Calculated properties

Within r²SCAN+rVV10, Cs1 H6 Ni1 Rb1 [P3m1, no. 156] is found to have a basal-plane hole effective mass of 6.0 m_e and a hole effective mass along c of 5.0 m_e. V4O5F7 [P1] was studied in r²SCAN+U, where its hole mass along an axis tilted 9° from [11−1] equals 18 m_e and its hole mass along an axis tilted 20° from [011] equals 39 m_e. Within r²SCAN+U, Fe1 Na1 O8 P2 [P-1, no. 2] is found to have a hole mass 16° off the bc-plane normal of 2.3 m_e, a hole mass along an axis tilted 11° from [1−1−1] of 2.7 m_e and a hole mass along an axis tilted 8° from [01−1] of 9.0 m_e. Within r²SCAN+rVV10, C13H14O7 [C2/c, no. 15] is found to have a hole effective mass along c of 12 m_e and an effective hole mass parallel to b of 41 m_e. C1 N2 O2 V2 [P-3m1, no. 164] was studied in DFT (r2SCAN), where its basal-plane hole effective mass equals 4.2 m_e and its hole effective mass along c equals 1.2 m_e. Within r²SCAN+U, Cl6 K2 Tl1 U1 [C2/m, no. 12] is found to have an effective hole mass parallel to b of 27 m_e and an effective hole mass along a direction tilted 2° from the c axis of 31 m_e. Within DFT (r2SCAN), LaTaPt2Sn2 [Pmn21] is found to have a hole effective mass along c of 0.47 m_e, an a-axis hole effective mass of 1.2 m_e and an effective hole mass parallel to b of 2.8 m_e. Within DFT (r2SCAN), beta-Ba3Ge4 is found to have a basal-plane hole effective mass of 1.2 m_e and a hole effective mass along c of 2.1 m_e. Hg2 O8 Pt3 [R-3m, no. 166] was studied in DFT (r2SCAN), where its basal-plane hole effective mass equals 3.8 m_e and its hole effective mass along c equals 2.2 m_e. Within r²SCAN+rVV10, Cs2 O3 Rh1 [Cmcm, no. 63] is found to have a hole effective mass along c of 13 m_e and an effective hole mass parallel to b of 48 m_e. Sr2SnO4 (distrontium stannate) [P4_2/ncm, no. 138] was studied in DFT (r2SCAN), where its basal-plane hole effective mass equals 6.9 m_e and its hole effective mass along c equals 3.3 m_e. Within DFT (r2SCAN), BaBi2Ta2O9 [Cmc21] is found to have an effective hole mass parallel to b of 2.6 m_e, a hole effective mass along c of 2.7 m_e and an a-axis hole effective mass of 15 m_e. Within r²SCAN+U, Ga1 O3 V1 [P6_3/mmc, no. 194] is found to have a basal-plane hole effective mass of 3.0 m_e and a hole effective mass along c of 19 m_e. Within r²SCAN+rVV10, Cs2Zr7CI18 [R-3] is found to have a basal-plane hole effective mass of 7.7 m_e and a hole effective mass along c of 2.4 m_e. Within r²SCAN+rVV10, C30H28S2 [P-1, no. 2] is found to have a hole mass 3° off the a-axis of 1.1 m_e and a hole effective mass at 4° from the b axis of 23 m_e. AgNO2 (silver(I) nitrite) [C2, no. 5] was studied in r²SCAN+rVV10, where its effective hole mass parallel to b equals 1.1 m_e, its m* of holes at 13° from the normal to (001) equals 1.5 m_e and its hole mass 13° off the a-axis equals 2.4 m_e. Li3 N4 Na1 O12 [R32, no. 155] was studied in DFT (r2SCAN), where its basal-plane hole effective mass equals 22 m_e. ZnInF5·7H2O [P-1] was studied in r²SCAN+rVV10, where its hole mass along an axis tilted 3° from [1−10] equals 20 m_e, its hole mass along an axis tilted 16° from [10−1] equals 23 m_e and its hole mass along an axis tilted 14° from [111] equals 47 m_e. Lu1 Mo1 Na2 O8 P1 [Ibca, no. 73] was studied in DFT (r2SCAN), where its a-axis hole effective mass equals 5.7 m_e, its effective hole mass parallel to b equals 17 m_e and its hole effective mass along c equals 48 m_e. Within DFT (r2SCAN), F5 K1 Re1 [C2/c, no. 15] is found to have an a-axis hole effective mass of 28 m_e and an effective hole mass parallel to b of 38 m_e. C24H34O6 [C2, no. 5] was studied in r²SCAN+rVV10, where its effective hole mass parallel to b equals 15 m_e. Br6 Mg1 Sc2 [C2/m, no. 12] was studied in r²SCAN+rVV10, where its a-axis hole effective mass equals 2.0 m_e and its effective hole mass parallel to b equals 2.2 m_e. Within r²SCAN+rVV10, Cl8 In2 K1 Na1 [I-4, no. 82] is found to have a basal-plane hole effective mass of 3.6 m_e. Within r²SCAN+rVV10, Cs4 Fe2 S5 [P-1, no. 2] is found to have a hole mass 2° off the a-axis of 7.3 m_e. Within DFT (r2SCAN), Au2 F12 Mg1 [C2/c, no. 15] is found to have a hole mass 6° off the bc-plane normal of 4.2 m_e, an effective hole mass along a direction tilted 6° from the c axis of 8.3 m_e and an effective hole mass parallel to b of 22 m_e. Cs3 La2 S6 Sm1 [C2/m, no. 12] was studied in r²SCAN+rVV10, where its a-axis hole effective mass equals 1.2 m_e, its effective hole mass parallel to b equals 1.2 m_e and its hole effective mass perpendicular to the ab plane equals 3.0 m_e. Within r²SCAN+rVV10, Ca1 Mg2 Sb2 [P-3m1, no. 164] is found to have a basal-plane hole effective mass of 0.75 m_e and a hole effective mass along c of 0.15 m_e. C-type vanadium(III) metaphosphate was studied in r²SCAN+U, where its hole mass 6° off the bc-plane normal equals 4.6 m_e and its effective hole mass along a direction tilted 6° from the c axis equals 34 m_e. Na2 Pu1 S4 Sc1 [P2/m, no. 10] was studied in DFT (r2SCAN), where its hole mass 4° off the a-axis equals 8.4 m_e, its effective hole mass parallel to b equals 24 m_e and its m* of holes at 4° from the normal to (001) equals 40 m_e. Within DFT (r2SCAN), Fr3 H7 Ru1 [Fmm2, no. 42] is found to have an effective hole mass parallel to b of 13 m_e, an a-axis hole effective mass of 17 m_e and a hole effective mass along c of 18 m_e. Within DFT (r2SCAN), La3 O6 Sc1 [R-3, no. 148] is found to have a basal-plane hole effective mass of 5.4 m_e and a hole effective mass along c of 6.7 m_e. Within r²SCAN+rVV10, Ag3 Bi3 Se8 Ti1 [R-3m, no. 166] is found to have a basal-plane hole effective mass of 0.16 m_e and a hole effective mass along c of 0.47 m_e.